DFT results

[r2SCAN] FeSi₂ (Cmce), Br(Fe) (site 2 of 2), on 1 of 16 sublattice sites: total magnetization of the cell = 1 μB, largest on-site spin moment = 0.483 μB
[r2SCAN] MgVO₃ (Cmcm), Sb(Mg), 25% Sb substitution: total magnetization of the cell = 5 μB, largest on-site spin moment = 1.459 μB
[PBEsol] Sr₂Au₂PAs (P6̄m2), Vac(Au)⁰ (next to 3 As), 24-site supercell (remark: doubtful): total magnetization of the cell = 0.319 μB, largest on-site spin moment = 0.034 μB
[r2SCAN] Rb₂NaTlF₆ (Fm3̄m), Pb(Tl), on 1 of 4 sublattice sites: total magnetization of the cell = 1 μB, largest on-site spin moment = 0.236 μB
[HISS] Ce3AlC (Pm-3m), Zn substituting for Al, 1 in 8 (remark: doubtful): total magnetization of the cell = 26 μB
[PBEsol] TiVPt₃Si₅ (P3m1), Ag(Pt) (site 3 of 3), on 1 of 9 sublattice sites (remark: doubtful: two programs disagree under PBEsol): total magnetization of the cell = 0.524 μB
[r2SCAN] Na₃Ca₃AlP₄ (P6₃mc), Pᵢ⁰, 44-site supercell: total magnetization of the cell = 1 μB, largest on-site spin moment = 0.258 μB
[PBEsol] high-temperature hexagonal BaAl₂O₄, As(O) (5-fold site), 3.12% As substitution: total magnetization of the cell = 1 μB, largest on-site spin moment = 0.427 μB
[PBEsol] BaSrPtO₃ (C2/m), P(O) (site 2 of 3), on 1 of 18 sublattice sites: total magnetization of the cell = 1 μB, largest on-site spin moment = 0.261 μB
[r2SCAN+rVV10] InGa₂Al₃P₆ (P3m1), Vac(In)⁰, 48-site supercell (remark: doubtful): total magnetization of the cell = 1.017 μB
[WC] Li₃ClI₂ (Imm2), Vac(I)⁰, 30-site supercell: total magnetization of the cell = 1 μB, largest on-site spin moment = 0.028 μB
[PBEsol] Na₂H₂Ni₃P₂O₁₀ (P1̄), As(O) (site 3 of 4), on 1 of 20 sublattice sites (remark: doubtful: it relaxed to a cell whose proportions differ from the given one's by over 8%): total magnetization of the cell = 11 μB, largest on-site spin moment = 1.588 μB
[r2SCAN] gamma-TeO₂ (P2₁2₁2₁), P(O) (next to 1 Te), on 1 of 16 sublattice sites: total magnetization of the cell = 1 μB, largest on-site spin moment = 0.529 μB
[PBEsol] ZnAlNO (Pca2₁), C(N), on 1 of 8 sublattice sites: total magnetization of the cell = 1 μB, largest on-site spin moment = 0.392 μB
[r2SCAN+D3(BJ)] PbZnS₂ (P3m1), Vac(Pb)⁰ (3-fold site), 32-site supercell (remark: doubtful: the moment doesn't fit the electron count, so bands are partly filled on this k-mesh): total magnetization of the cell = 1.889 μB, largest on-site spin moment = 0.450 μB
[r2SCAN+rVV10] ZnWO4 (P2/c), B substituting for Zn, 1 in 4: total magnetization of the cell = 1 μB, largest on-site spin moment = 0.432 μB
[PBEsol] CsGdMnSe3 (Cmcm), Cl substituting for Se (next to 2 Mn), 1 in 18 (remark: not the ground state): total magnetization of the cell = 71 μB, largest on-site spin moment = 6.997 μB
[r2SCAN] SrCu₂O₂ (I4₁/amd), Fe(Cu), on 1 of 12 sublattice sites: total magnetization of the cell = 3 μB, largest on-site spin moment = 2.716 μB
[HSE06] Pb₂AlTaO₆ (R3̄), Si(Al), on 1 of 4 sublattice sites (remark: doubtful): total magnetization of the cell = 0.500 μB, largest on-site spin moment = 0.026 μB
[AM05] Ca₄AuAgN₂ (Pm), Vac(Ag)⁰, 32-site supercell (remark: doubtful: the moment doesn't fit the electron count, so bands are partly filled on this k-mesh): total magnetization of the cell = 0.625 μB, largest on-site spin moment = 0.017 μB
[PBEsol] LaNbO₄ (P2/c), Vac(Nb)⁰, 24-site supercell: total magnetization of the cell = 5 μB, largest on-site spin moment = 0.808 μB
[optPBE-vdW] FeGa₃ (P4₂/mnm), Mn(Fe), on 1 of 8 sublattice sites: total magnetization of the cell = 1.001 μB, largest on-site spin moment = 0.807 μB
[r2SCAN] ordered Ga₀.₁₂₅Al₀.₈₇₅P (P4̄2m), Vac(P)⁰ (next to 3 Al and 1 Ga), 64-site supercell: total magnetization of the cell = 1 μB, largest on-site spin moment = 0.195 μB
[PBEsol+D3(BJ)] MgZn₅Te₆ (P3m1), Sb(Te) (site 5 of 6), on 1 of 18 sublattice sites (remark: doubtful): total magnetization of the cell = 0.314 μB, largest on-site spin moment = 0.042 μB
[r2SCAN+D4] GaAlTeSe (P3m1), Vac(Al)⁰ (site 3 of 4), 48-site supercell (remark: doubtful): total magnetization of the cell = 0.375 μB, largest on-site spin moment = 0.029 μB
[DSH] Cd₂Zn₄S₃Se₃ (P3m1), Znᵢ⁰, 48-site supercell (remark: doubtful): total magnetization of the cell = 0.500 μB, largest on-site spin moment = 0.138 μB
[r2SCAN+rVV10] Mo₄SSe₄Te₃ (Cm), Mo(Se)⁰ (site 4 of 4), 24-site supercell: total magnetization of the cell = 2 μB, largest on-site spin moment = 1.872 μB
[PBEsol] K₄BaU₃O₁₂ (Im3̄m), N(O) (next to 2 U), on 1 of 24 sublattice sites: total magnetization of the cell = 1 μB, largest on-site spin moment = 0.545 μB
[PBEsol] LaMnSbO₆ (P312), Sbᵢ⁰, 27-site supercell: total magnetization of the cell = 13.93 μB, largest on-site spin moment = 3.758 μB
[PBEsol] chalcopyrite ZnSnSb₂, Cr(Sn), on 1 of 8 sublattice sites (remark: doubtful: the moment doesn't fit the electron count, so bands are partly filled on this k-mesh): total magnetization of the cell = 2.76 μB, largest on-site spin moment = 3.110 μB
[HSEsol] Ba3SiO5 (I4/mcm), Na substituting for Ba (10-fold site), 1 in 12: total magnetization of the cell = 1 μB
[PBEsol+SOC] Mn3Al9Si (P63/mmc), Pb substituting for Al (13-fold site), 1 in 18 (remark: doubtful: the moment doesn't fit the electron count, so bands are partly filled on this k-mesh): total magnetization of the cell = 6.854 μB, largest on-site spin moment = 1.376 μB, maximum magnitude of the site-projected orbital moment = 0.029 μB